Calculated properties

1. AuCu$_3$As$_2$ in #115: WC calculated E$_g$ 0.00 eV